DFT results

ZrCuNaCl<sub>6</sub> (space group P-31c) by r2SCAN+rVV10 => volume 23.5 Å^3/atom